First-principles data

Formula  Symmetry  Case  Method  Calculated band gap [eV]
Hf$_{2}$NbIn  P4/mmm  -  HSE12  0.00
Co2Pd3Pt3  Fmmm  -  v2-sregTM  0.00
Sr$_{4}$SnTe$_{5}$  I4/mmm  +0.75% strain applied along the [001] axis  GW (G0W0@PBE)  1.22
Cu$_{2}$ZnZrSe$_{4}$  I$\bar{4}$2m  shear strain of +1.5% between the [001] and [100] directions  HSE06  1.79